Simulation summary

According to TASK, Al2SeSCl2 (Pm) (-1.2% [010] uniaxial strain) (remark: doubtful) has an electron band mass of 0.48 m₀.